Calculated properties

r²SCAN run on MgPtO₃ (R3c, #161) finished: largest Pockels coefficient = 1.84 pm/V, largest n3r = 46.7 pm/V, largest n3r over the permittivity along the field = 3.77 pm/V
r²SCAN run on MgSi₂₃ (Pm3̄n, #223), temperature: 300 K finished: lattice thermal conductivity = 8.6 W/(m K), isotopically pure lattice thermal conductivity = 8.8 W/(m K), lattice thermal conductivity in 100 nm grains = 4.7 W/(m K), lattice thermal diffusivity = 5.6 mm²/s, isochoric heat capacity = 1.54 MJ/(m³ K), heat capacity weighted anharmonic linewidth percent of frequency = 1.4
HSE run on ZnBeTe₂ (I4̄2d, #122) finished: electronic permittivity = 7.11, refractive index = 2.67, birefringence = 0.022, reflectance below the gap = 0.207, electronic polarisability = 16.1 Å³ per formula unit
r²SCAN run on LiY(CN2)2 (Pbcn) (remark: has imaginary modes) finished: highest phonon frequency = 2253 cm-1
r2SCAN+rVV10 run on PrTeCl (P4/nmm, #129), temperature: 300 K finished: median free path (heat carriers) = 14 nm, median speed (heat carriers) = 2.2 km/s, median lifetime (heat carriers) = 7.4 ps
HSE run on La₆RhO₁₂ (R3̄, #148) finished: electronic permittivity = 5.35, refractive index = 2.31, birefringence = 0.107, reflectance below the gap = 0.157, electronic polarisability = 42.9 Å³ per formula unit
r²SCAN run on Cu2InGaO4 (P-3m1), at 300 K finished: median speed (heat carriers along the worst direction) = 2.0 km/s, median lifetime (heat carriers along the worst direction) = 18 ps
r2SCAN and HSE06 run on K₄CuV₅O₁₅Cl (P4, #75) finished: static dielectric constant = 9.8